Sn$_{4}$Sb$_{2}$P [R$\bar{3}$m, #166] by r²SCAN+rVV10 => intensity reflection coefficient at 450 nm 80 %, intensity reflection coefficient at 550 nm 79 %, intensity reflection coefficient at 633 nm 78 %, intensity reflection coefficient at 650 nm 77 %
In$_{6}$RhCa [P4/mmm, #123] by r2SCAN meta-GGA => intensity reflection coefficient at 450 nm 63 %, intensity reflection coefficient at 550 nm 62 %, intensity reflection coefficient at 633 nm 59 %, intensity reflection coefficient at 650 nm 58 %
BiGa$_{4}$Ag [C2/m, #12] by r2SCAN meta-GGA => intensity reflection coefficient at 450 nm 73 %, intensity reflection coefficient at 550 nm 73 %, intensity reflection coefficient at 633 nm 73 %, intensity reflection coefficient at 650 nm 73 %
In$_{2}$Nb$_{2}$Ti$_{4}$C [I4/mmm, #139] by r2SCAN meta-GGA => intensity reflection coefficient at 450 nm 52 %, intensity reflection coefficient at 550 nm 52 %, intensity reflection coefficient at 633 nm 53 %, intensity reflection coefficient at 650 nm 54 %
Nb14MoIn [P4/mmm] by r2SCAN meta-GGA => intensity reflection coefficient at 450 nm 56 %, intensity reflection coefficient at 550 nm 60 %, intensity reflection coefficient at 633 nm 67 %, intensity reflection coefficient at 650 nm 67 %
C$_{20}$H$_{20}$F$_{6}$O$_{4}$PS$_{8}$ [P$\bar{1}$, #2] by r²SCAN+rVV10 => intensity reflection coefficient at 450 nm 16 %, intensity reflection coefficient at 550 nm 11 %, intensity reflection coefficient at 633 nm 8 %, intensity reflection coefficient at 650 nm 7 %
Ba2Ag3AuSb4 [P-4m2] by r²SCAN+rVV10 => intensity reflection coefficient at 450 nm 51 %, intensity reflection coefficient at 550 nm 44 %, intensity reflection coefficient at 633 nm 37 %, intensity reflection coefficient at 650 nm 36 %
AuAg$_{3}$Ca$_{3}$ [R$\bar{3}$, #148] by r2SCAN meta-GGA => intensity reflection coefficient at 450 nm 66 %, intensity reflection coefficient at 550 nm 71 %, intensity reflection coefficient at 633 nm 72 %, intensity reflection coefficient at 650 nm 72 %
Zn$_{2}$Pd$_{9}$Ta [P4/mmm, #123] by r2SCAN meta-GGA => intensity reflection coefficient at 450 nm 61 %, intensity reflection coefficient at 550 nm 67 %, intensity reflection coefficient at 633 nm 64 %, intensity reflection coefficient at 650 nm 63 %
Cu$_{4}$MgCa$_{2}$Si$_{3}$ [P$\bar{4}$m2, #115] by r2SCAN meta-GGA => intensity reflection coefficient at 450 nm 45 %, intensity reflection coefficient at 550 nm 48 %, intensity reflection coefficient at 633 nm 59 %, intensity reflection coefficient at 650 nm 59 %
BiIrMg [F$\bar{4}$3m, #216] by r2SCAN meta-GGA => intensity reflection coefficient at 450 nm 45 %, intensity reflection coefficient at 550 nm 52 %, intensity reflection coefficient at 633 nm 54 %, intensity reflection coefficient at 650 nm 55 %
PdGe2 [Fm-3m] by r2SCAN meta-GGA => intensity reflection coefficient at 450 nm 61 %, intensity reflection coefficient at 550 nm 63 %, intensity reflection coefficient at 633 nm 58 %, intensity reflection coefficient at 650 nm 58 %